Compound, Method, Remark, Harmonic free energy of adsorption at 10 Pa (200 °C) [eV], Harmonic free energy of adsorption at 10 Pa (300 °C) [eV], Harmonic free energy of adsorption at 10 Pa (400 °C) [eV]
IrH(PF₃)₄ adsorbed on the Al/Ir termination of IrAl(110), optB88-vdW//rev-vdW-DF2, the same calculation in rev-vdW-DF2 missed its lab check on binding energies, 0.62, 0.90, 1.17